Q: What does vdW-DF-cx give for Nb<sub>4</sub>Ir (space group I4/m, No. 87)?
A: The DOS within ~0.2 eV of E<sub>F</sub> is 0.645 states/eV per atom.

Task: estimate the GGA-PBEsol result for ScRhAu<sub>2</sub> (space group P4/mmm, No. 123) (uniaxial strain ∥ [110]: -1.5%).
Answer: DOS within ~0.2 eV of E<sub>F</sub> 0.131 states/eV per atom, strain energy 1.609 meV/atom and tension-positive uniaxial stress -2.674 GPa